Computed values

DFT (r2SCAN) run on cubic BAs [F-43m, cubic], defect pair of a B vacancy and B-site Si (V_{B}–Si_{B}), energetically preferred configuration in each charge state (remark: not checked against measurements) finished: relaxation volume (charge -1, Fermi level at the valence band top) = 11.2 Å³, relaxation volume (charge -1, Fermi level at the conduction band bottom) = 12.3 Å³, slope of the formation energy with tensile biaxial strain in the (001) plane (charge -1, Fermi level at the valence band top, minimum over orientations) = -165 meV/%, slope of the formation energy with tensile biaxial strain in the (001) plane (charge -1, Fermi level at the valence band top, maximum over orientations) = -123 meV/%, slope of the formation energy with tensile strain under uniaxial stress along [110] (charge -1, Fermi level at the valence band top, minimum over orientations) = -114 meV/%, slope of the formation energy with tensile strain under uniaxial stress along [110] (charge -1, Fermi level at the valence band top, maximum over orientations) = -7 meV/%
r2SCAN+rVV10 run on distorted form of the adsorbate-free c-TaN(100) surface, surface Ta atom (bonded to 5 N, and to N of the adsorbate; 0.5 Å below the adsorbate-free surface's top heavy atom; one of 2 alike) beside intact adsorbed Ta(NMe2)5, surface coverage 0.65 nm⁻² (remark: the thin slab distorts; the surface is metastable, as it has a lower form; partly dissociated, with a bond stretched by over 18%) finished: shortest bond length Ta-N = 2.22 Å, longest bond length Ta-N = 2.36 Å, bond length Ta-N (to the adsorbate) = 2.33 Å
hybrid DFT (HSE06) run on beta-Si3N4, defect pair of Si-site Hf and Si-site B (Hf_{Si}–B_{Si}), charge 0, spin 1/2, about Cs symmetry, nucleus: B with 4 N at 1.56 to 1.69 Å, part of the defect, 1.59 Å from the atom with the most spin (remark: in a test radical the isotropic part was over 25% off the all-electron value) finished: isotropic ¹¹B hyperfine coupling a = -17.7 MHz, axial ¹¹B hyperfine coupling b (A∥ = a + 2b) = 2.07 MHz
PBEsol on r2SCAN+rVV10 geometries run on unsupported 6-cation-layer Hf0.5Zr0.5O2 (101) slab cleaved from the tetragonal P42/nmc phase, indexed on a 3.6 × 3.6 × 5.2 Å cell, Hf and Zr in alternate planes, bare, 1 Ba for Hf and 1 O vacancy per 45 Å² cell, dopants in the second cation layer (remark: the same calculation in r2SCAN+rVV10 missed its lab check; the doped film is only metastable; includes the doped film's leaving its phase with the dopants in the middle) finished: segregation energy from the film's middle (negative if favorable) = -0.217 eV per Ba
hybrid DFT (HSE06) run on In3AlAs4 [P-43m], interstitial Li, an ordered alloy (remark: a lower state may be missing; this method missed its lab check) finished: highest stable charge = 1 e, lowest stable charge = 0.00 e
LAK on r2SCAN geometries run on amorphous phase of In-Ga-Zn-O with 2:1:1 cation stoichiometry, Ga atom (bonded to 4 O; 3.73 Å from the defect) at an O vacancy holding one H (charge -1; as H on metal; the missing O was bonded to 1 In, 1 Ga and 1 Zn; nearest metals Ga at 1.5 Å, In at 1.8 Å, Zn at 2.1 Å, In at 3.6 Å and In at 3.6 Å) (remark: such values missed their lab check; a learned potential made the glass; it may ionize in a larger cell; metals trap two of the electrons, and in HSE06 such forms are almost never as stable as charge +1) finished: quadrupole coupling C_Q of ⁷¹Ga = -16.2 MHz
r2SCAN on HSE06 geometries run on diamond cubic Si, defect pair of S at a substitutional site and Pt at a substitutional site (S_{Si}–Pt_{Si}), charge 0, spin 1, about C3v symmetry, nucleus: Si with 4 Si at 2.36 Å, 7.7 Å from the atom with the most spin, mean of 6 alike (remark: the ground state is unsure; sensitive to the k-mesh) finished: net spin on the atom (in its Voronoi cell) = 0.014 electrons
r2SCAN+rVV10 run on S-adsorbed Ge(100) (θ = 6.3 S/nm², clean starting surface: p(2×2), buckled dimers), removal of one surface atom as GeS(g), surface unit cell of 1.28 nm² (remark: not checked against measurements; a rebuilt layer, which a real surface needn't reach; an upper bound) finished: removal energy (at the easiest site found, with any ligands taken from the surface) = 2.59 eV
r2SCAN on HSE06 geometries run on beta-Ga2O3 [C2/m], Li on Ga's site next to N on O's site, charge +2, spin 1/2, on the Ga site with 4 O at a mean 1.84 Å and the O site with 3 Ga at a mean 1.87 Å, about C1 symmetry, nucleus: Ga with 3 O at 1.80 to 1.86 Å and 1 N at 2.06 Å, 2.06 Å from the atom with the most spin (remark: the isotropic part lacks core polarization; in a test radical the isotropic part was over 25% off the all-electron value) finished: isotropic ⁶⁹Ga hyperfine coupling a = -4.52 MHz, axial ⁶⁹Ga hyperfine coupling b (A∥ = a + 2b) = 7.63 MHz
transition-state theory on ωB97M-V//r2SCAN+rVV10 run on hydroxylated low-cristobalite SiO2(101) with 4.9 non-geminal silanols per nm², etch step (*O)3SiF + HF(g) + NH3(g) → (*O)2SiF2 + *OH + NH3(g) (HF breaking the Si-O back bond, with NH3 as the proton's relay), surface unit cell of 1.63 nm² (remark: r2SCAN+rVV10 missed its lab check on barriers; the products lie above the transition state) finished: log10 of the rate constant of crossing the barrier in s⁻¹ (from the adsorbed state, 25 °C) = -5.0, log10 of the rate constant of crossing the barrier in s⁻¹ (from the adsorbed state, 250 °C) = 2.6, log10 of the rate constant of crossing the barrier in s⁻¹ (from the adsorbed state, 600 °C) = 6.6
hybrid DFT (HSE06) run on ferroelectric orthorhombic HfO2, defect pair of H at an interstitial site and Hf-site Ta (H_{i}–Ta_{Hf}), energetically preferred configuration in each charge state (remark: the pair may not be bound; not checked against measurements) finished: lowest principal value of the elastic dipole (positive if it expands the crystal) (charge +2, Fermi level at the valence band top) = -8.4 eV, middle principal value of the elastic dipole (positive if it expands the crystal) (charge +2, Fermi level at the valence band top) = -1.3 eV, highest principal value of the elastic dipole (positive if it expands the crystal) (charge +2, Fermi level at the valence band top) = 3.8 eV
r2SCAN+rVV10 run on Ir(111) (clean), band of the antisymmetric deformation of CH3 bonded to Ga (mixed with the antisymmetric deformation of CH3 bonded to Ir; 4 modes per cell) at the reacting site after the step GaMe3 → GaMe2* + Me*, 1.0 nm² supercell (remark: not checked against measurements; the product may have lower forms) finished: infrared intensity (per cell, field normal to the surface) = 0.2 km/mol
harmonic transition-state theory on optB88-vdW//rev-vdW-DF2 run on reaction Si3H8* + Cl* → SiH3SiH2SiH2* + HCl* on Si-terminated MnP-type RhSi(011) (axes b < a < c) precovered with 7.6 Cl per nm², 1.58 nm² surface supercell (remark: the same calculation in rev-vdW-DF2 missed its lab check on clean surfaces' barriers; an adsorbed state may be short-lived; the layer rearranges into a higher form than its reference, and a lower one may exist; may be too fast, as any rise to the separated fragments isn't counted) finished: log10 of the forward rate constant in s⁻¹ (200 °C, per site at unit coverages) = -1.6, log10 of the forward rate constant in s⁻¹ (300 °C, per site at unit coverages) = 0.5, log10 of the forward rate constant in s⁻¹ (400 °C, per site at unit coverages) = 2.0
HSE06 (relaxed in HSE06) + transition-state theory with r2SCAN prefactors run on H_i defect in amorphous In-Al-Zn oxide, cation ratio In:Al:Zn = 3:1:2, independent structural model 1 with 154 atoms (remark: a learned potential made the glass; the activation energy is too high, to judge by measurements on In-Ga-Zn oxides) finished: activation energy of the defect's diffusivity (charge +1, 100 to 400 °C) = 1.24 eV, log10 of the diffusivity's Arrhenius prefactor in cm²/s (charge +1, 100 to 400 °C) = -1.5
DFT (r2SCAN) run on TaAl3 [I4/mmm], D022 structure, under a constant hydrostatic pressure of 8 GPa, in shear on (001) along [010], other stresses relaxed, stress and strain counted from the hydrostatic state (remark: not checked against measurements; approximate; only a few wavevectors were tested) finished: true stress at the first instability (by a soft phonon) = 22.1 GPa, engineering shear strain at the first instability = 22.1 %
ωB97X-D3(BJ) run on complex of TiH2Cl2 with AlH2Cl formed when TiHCl3 and AlH3 exchange ligands in the gas phase, spin singlet finished: entropy at 298 K and 1 bar relative to the separated reactants = -137.5 J/(mol K), Ti-Al distance (additional bond between the two reactants) = 2.71 Å, Ti-Al Mayer bond order (additional bond between the two reactants) = 0.46, Ti-H distance (additional bond between the two reactants) = 1.81 Å, Ti-H Mayer bond order (additional bond between the two reactants) = 0.49, total Hirshfeld charge on the first reactant's atoms = -0.13 e